DFT results

crystal; case; functional; remark; average N-Hf bond length to the surface [Å]; mean fragment charge (Bader) for the largest adsorbed piece of a molecule [e]; Δμ per cell vs. the uninhibited surface (positive for positive end outward) [e Å]
amorphous HfO2 with 6.7 OH per 100 Å² of surface; inhibitor layer of aniline (bound by aniline + OH* → C6H6N* + H2O), 1.19 nm² cell, 0.8 molecules per nm²; r²SCAN+rVV10; one patch of a glass that a learned potential made; 2.11; -0.66; -0.05